Calculated properties

- thermal ALD of ZrSi2 on Si-terminated ZrSi2(021) (axes c < a < b) from Zr(N(CH3)2)4, then Si2Cl6, then H2, doses: 10 Pa for 2 s then 100 Pa for 10 s then 100 Pa for 10 s, with 5 s purges: a mean-field microkinetic model on r2SCAN+rVV10//rev-vdW-DF2 (worse than guessing on published processes) (remark: this model missed its lab check; growth from the precursor alone may be false; the model has no sink for the precursor's carbon, so any that stays limits growth; no growth of ZrSi2, with solid ZrN favoured; that may be false, as this functional puts deposition too far uphill) net Si growth per cycle (200 °C) 0.0075 atoms/nm², net Zr growth per cycle (200 °C) 0.011 atoms/nm²
- thermally activated (plasma-free) ALD of Ti<sub>5</sub>Si<sub>3</sub> on Ti<sub>5</sub>Si<sub>3</sub>(0001) exposing both Si and Ti, half-cycles in the order Ti(CH<sub>3</sub>)Cl<sub>3</sub>, Si<sub>2</sub>H<sub>6</sub>, doses: 10 Pa for 2 s then 100 Pa for 10 s, with 5 s purges: a mean-field microkinetic model on r2SCAN+rVV10//rev-vdW-DF2 (worse than guessing on published processes) (remark: this model missed its lab check; growth from the precursor alone may be false; the model has no sink for the precursor's carbon, so any that stays limits growth; saturation is unsure, as dense layers rebuild the surface; no growth of Ti5Si3, with solid SiC favoured; that may be false, as this functional puts deposition too far uphill; the outcome rests on a by-product's vapour pressure, which is very unsure) net Si growth per cycle (200 °C) 0.00 atoms/nm², net Ti growth per cycle (200 °C) 0.00 atoms/nm²